1. CoRh in P4/mmm, tetragonal, (1+1) SL: PET-OMat-S (machine-learned potential) Hill-averaged shear modulus GH 118.8 GPa, Young's modulus E in the Hill approximation 225.3 GPa, Poisson's ratio from the Hill-averaged bulk and shear moduli -0.051, isotropic aggregate VP 4.556 km/s, transverse elastic wave velocity in the polycrystal 3.299 km/s, Debye temperature from elastic constants 459.5 K
2. MnFeCo₂Pt₂Ni₂ in P4/mmm, tetragonal, (2+2) SL: PET-OMat-S (machine-learned potential) Hill-averaged shear modulus GH 86.99 GPa, Young's modulus E in the Hill approximation 224.4 GPa, c11 260.2 GPa, c12 135.1 GPa, c13 149.7 GPa, c33 217.6 GPa
3. BaSrZrSnO₆ in P4/mmm, tetragonal, (2+2) SL: rigid-ion Morse (force field) Hill-averaged shear modulus GH 97.45 GPa, Young's modulus E in the Hill approximation 244.9 GPa, c11 335.3 GPa, c12 85.21 GPa, c13 85.11 GPa, c33 326.3 GPa
4. Hf₂TiSnC₂O₂ in Pm, monoclinic, (1+1) SL: SevenNet-0 (machine-learned potential) Hill-averaged shear modulus GH 34.42 GPa, Young's modulus E in the Hill approximation 93.07 GPa, Poisson's ratio from the Hill-averaged bulk and shear moduli 0.352, isotropic aggregate VP 4.263 km/s, transverse elastic wave velocity in the polycrystal 2.037 km/s, Debye temperature from elastic constants 279.7 K
5. CeYCu2Zn2P4 in Pc, 2 + 2 superlattice: PET-OMat-S (machine-learned potential) Hill-averaged shear modulus GH 39.10 GPa, Young's modulus E in the Hill approximation 101.6 GPa, Poisson's ratio from the Hill-averaged bulk and shear moduli 0.299, isotropic aggregate VP 4.951 km/s, transverse elastic wave velocity in the polycrystal 2.650 km/s, Debye temperature from elastic constants 334.9 K
6. YBiSc₂O₆ in P3̄m1, trigonal, (1+1) SL: MACE-MPA-0 (machine-learned potential) Hill-averaged shear modulus GH 55.67 GPa, Young's modulus E in the Hill approximation 146.9 GPa, highest phonon frequency at q = 0 for the cell used in the calculation 642.6 cm-1, Poisson's ratio from the Hill-averaged bulk and shear moduli 0.319, isotropic aggregate VP 6.119 km/s, transverse elastic wave velocity in the polycrystal 3.154 km/s
7. B₄N₂AsP in R3m, rhombohedral, (1+1) SL: PET-OMat-S (machine-learned potential) Hill-averaged shear modulus GH 142.4 GPa, Young's modulus E in the Hill approximation 342.8 GPa, c11 338.6 GPa, c12 108.7 GPa, c13 83.80 GPa, c33 532.0 GPa
8. YbRbSSe in R3m, rhombohedral: MACE-MPA-0 (machine-learned potential) Hill-averaged shear modulus GH 6.67 GPa, Young's modulus E in the Hill approximation 18.33 GPa, c11 33.11 GPa, c12 18.34 GPa, c13 20.58 GPa, c33 33.52 GPa
9. Co₆NiPd in Pmm2, orthorhombic, (1+1) SL: SevenNet-l3i5 (machine-learned potential) Hill-averaged shear modulus GH 74.13 GPa, Young's modulus E in the Hill approximation 196.4 GPa, Poisson's ratio from the Hill-averaged bulk and shear moduli 0.325, isotropic aggregate VP 5.526 km/s, transverse elastic wave velocity in the polycrystal 2.816 km/s, Debye temperature from elastic constants 416.0 K
10. WS₂ in P6₃/mmc, hexagonal: LDA Hill-averaged shear modulus GH 48.92 GPa, Young's modulus E in the Hill approximation 116.8 GPa, c11 265.2 GPa, c12 57.41 GPa, c13 11.06 GPa, c33 54.09 GPa; vs measured: WS2 (P63/mmc): Young's modulus = 302.4 GPa (monolayer)
11. Co₂Ni₂Si₃Ge in Pm, monoclinic, (1+1) SL: SevenNet-l3i5 (machine-learned potential) Hill-averaged shear modulus GH 41.26 GPa, Young's modulus E in the Hill approximation 114.5 GPa, highest phonon frequency at q = 0 for the cell used in the calculation 386.5 cm-1
12. SnSiO4 in F-43m: rigid-ion Morse (force field) Hill-averaged shear modulus GH 23.36 GPa, Young's modulus E in the Hill approximation 64.89 GPa, c11 113.3 GPa, c12 89.58 GPa, c44 36.68 GPa, highest phonon frequency at q = 0 for the cell used in the calculation 1030 cm-1
13. Sc₄AlGaN₆ in Pmmn, orthorhombic, (2+2) SL: PET-MAD-S 1.6+D3(BJ) (machine-learned potential) Hill-averaged shear modulus GH 155.9 GPa, Young's modulus E in the Hill approximation 375.6 GPa
14. Ti₂CoCu in P4/nmm, tetragonal: PET-OMat-S (machine-learned potential) Hill-averaged shear modulus GH 61.49 GPa, Young's modulus E in the Hill approximation 160.8 GPa, c11 202.4 GPa, c12 111.7 GPa, c13 109.3 GPa, c33 187.9 GPa
15. AlAs: PBE Hill-averaged shear modulus GH 39.62 GPa, Young's modulus E in the Hill approximation 99.39 GPa, c11 103.8 GPa, c12 49.14 GPa, c44 50.83 GPa; vs measured: shear modulus = 44 GPa, Young's modulus = 116 GPa, C11 = 119.9 GPa (zincblende), C12 = 57 GPa, C44 = 57.2 GPa (zinc blende, 300 K)
16. HfSnGeSiO₈ in I4̄, tetragonal, (1+1) SL: MACE-MPA-0 (machine-learned potential) Hill-averaged shear modulus GH 61.42 GPa, Young's modulus E in the Hill approximation 166.9 GPa, c11 357.7 GPa, c12 210.8 GPa, c13 121.9 GPa, c33 233.7 GPa